| formula | space group | theory | high-frequency relative permittivity | wavenumber of the lowest optical phonon at the Γ point [cm^-1] | top of the phonon spectrum at Γ with the LO–TO correction applied [cm^-1] |
|---|---|---|---|---|---|
| BiNaO6Sr3 | R-3c, no. 167 | r2SCAN meta-GGA | 3.69 | 94 | 597 |